DFT results

[r2SCAN meta-GGA] Pt7Sr3Zn2 (No. 166): mean Bader effective charge QB of Sr = 1.41 e, mean Bader effective charge QB of Pt = -0.74 e, mean Bader effective charge QB of Zn = 0.47 e
[r2SCAN meta-GGA] Al2LaPd5 (No. 71): mean Bader effective charge QB of La = 1.61 e, mean Bader effective charge QB of Pd = -1.04 e, mean Bader effective charge QB of Al = 1.79 e
[r2SCAN meta-GGA] Ag5BaY4 (No. 123): mean Bader effective charge QB of Ba = 1.05 e, mean Bader effective charge QB of Y = 1.60 e, mean Bader effective charge QB of Ag = -1.49 e
[r2SCAN meta-GGA] Hf5MnRh4 (No. 123): mean Bader effective charge QB of Hf = 1.51 e, mean Bader effective charge QB of Mn = -1.12 e, mean Bader effective charge QB of Rh = -1.61 e
[r2SCAN meta-GGA] AsClCs2F6 (No. 166): mean Bader effective charge QB of Cs = 0.92 e, mean Bader effective charge QB of As = 3.26 e, mean Bader effective charge QB of Cl = -0.86 e, mean Bader effective charge QB of F = -0.71 e
[r2SCAN meta-GGA] Al3Mg3Sc2 (No. 6): mean Bader effective charge QB of Sc = 1.22 e, mean Bader effective charge QB of Mg = 1.33 e, mean Bader effective charge QB of Al = -2.14 e
[r2SCAN meta-GGA] Hg2Na (No. 191): mean Bader effective charge QB of Na = 0.81 e, mean Bader effective charge QB of Hg = -0.41 e
[r2SCAN meta-GGA] Au4SbSi (No. 2): mean Bader effective charge QB of Au = -0.38 e, mean Bader effective charge QB of Si = 0.98 e, mean Bader effective charge QB of Sb = 0.55 e